Calculated properties

formula  symmetry  case  measured  functional  remark  result
C₄Sc₃  P4/mmm, #123  -  -  r²SCAN  -  total magnetic moment per atom 0.00 μ_B/atom
Cu₂KSb₂Sr(101̄2) slab  P3̄m1, #164  -  -  r2SCAN+rVV10  -  surface energy 0.72 J/m²
MoS₄W  P6̄m2, #187  temperature: 300, mass of: W, mass: 96.0  -  Boltzmann equation in r2SCAN+rVV10, with W's mass set to 96  -  κl,avg (300 K, BTE, r2SCAN, mass of one element modified) 79.40 W m⁻¹ K⁻¹; largest principal value of the r2SCAN BTE lattice thermal conductivity tensor at 300 K with the mass of one element artificially altered 117.40 W m⁻¹ K⁻¹; lattice thermal conductivity along the least conductive direction at 300 K (BTE, r2SCAN, one element's atomic mass modified) 3.42 W m⁻¹ K⁻¹; ratio of maximum to minimum directional lattice thermal conductivity at 300 K from the Boltzmann transport equation with r2SCAN and an altered atomic mass for one element 34.29; isotopically pure average lattice thermal conductivity at 300 K (r2SCAN, BTE, one element's mass changed) 88.49 W m⁻¹ K⁻¹; r²SCAN BTE mode-averaged phonon linewidth normalized by frequency at 300 K with mass substitution on one element 0.20 %
C₃N₄Na₄(301) slab  I4̄2d, #122  -  -  r²SCAN  perhaps lowered by a distortion  surface energy 0.18 J/m²
CaO₆Ta₂  P3̄, #147  -  CaO6Ta2 (phase not stated): band gap 4.0 eV  PBE0  -  calculated minimum vertical gap between the valence and conduction bands 6.71 eV; calculated band gap with SOC 6.68 eV; volumetric mass density 6.86 g/cm3; signed distance to the hull of all other phases (positive above) 31 meV per atom
Ba₄Bi₃CdO₁₂  R3̄c, #167  wavelength: 555, thickness: 200  -  r2SCAN, for the best-conducting or the mean polarisation  -  lowest plasmon energy for the electric field along the most conductive direction or averaged over directions 1.06 eV; photon energy at which the interband ε2 reaches 1 for the best-conducting or the mean polarization 0.84 eV
Co₄Ga₂Mn₇VZn₂(110) slab  P4̄2m, #111  -  -  r²SCAN  -  surface energy 1.94 J/m²
orthorhombic LaO₃Y  -  -  -  r²SCAN  -  cell volume per atom 15.3 Å³/atom
AlNb₆Ta(111) slab  Pm3̄, #200  -  -  r²SCAN  -  surface energy 2.55 J/m²
NO₄Sc₅  R3̄m, #166  -  -  r²SCAN  -  total magnetic moment per atom 0.00 μ_B/atom
wurtzite FH₄N  -  -  -  HSE06  -  calculated Eg 7.77 eV
BiNiO₃  P1̄, #2  temperature: 300  -  r2SCAN+U  without scattering by spins  r2SCAN+U Boltzmann-transport lattice thermal conductivity κl along the highest-κ direction at 300 K 3.88 W m⁻¹ K⁻¹; orientation-averaged κph at 300 K with all elements monoisotopic (Boltzmann transport, r2SCAN with a Hubbard U correction) 3.22 W m⁻¹ K⁻¹; lattice thermal conductivity along the a axis at 300 K from the Boltzmann transport equation with r2SCAN+U 3.54 W m⁻¹ K⁻¹; lattice thermal conductivity along the b axis at 300 K (BTE, r2SCAN+U) 2.97 W m⁻¹ K⁻¹; c-axis lattice thermal conductivity at 300 K from the Boltzmann transport equation with r2SCAN+U 3.11 W m⁻¹ K⁻¹
CuGaLiMg  F4̄3m, #216  spin-orbit: if heavy  -  phonons alone in r2SCAN, at 300 K  -  phonon-limited electrical resistivity at 300 K 5.82 micro-ohm cm; electron λ_mfp (300 K, r2SCAN, any SOC correction applied) 18.8 nm
Co₃P  P4/nmm, #129  -  -  r²SCAN  -  cell volume per atom 11.1 Å³/atom
CaCu2Ga8  I4/mmm  -  -  r²SCAN  -  bulk modulus K 77 GPa
CuPrRaS₃  Pnma, #62  -  -  HSE06  -  HSE06 maximum zone-center phonon frequency without the non-analytical term correction 300 cm-1; IR intensity of the strongest mode (HSE06) 586 km/mol per formula unit; summed intensity of all IR-active modes per unit volume with the HSE06 hybrid functional 14.94 km/mol per Å³; HSE06-calculated ratio of the strongest infrared line's strength to the summed strength of all lines 27 %